Simulation summary

Calculations on Hf<sub>8</sub>C<sub>2</sub>N<sub>3</sub> [#12] with DFT-r2SCAN yield a lattice parameter a of 10.56 angstrom, a cell length b of 6.465 angstrom and a lattice parameter c of 5.547 angstrom.

With DFT-r2SCAN, we obtain for B7P4AsSb2 [Cm] a lattice parameter a of 14.77 angstrom, a cell length b of 3.369 angstrom and a lattice parameter c of 8.272 angstrom.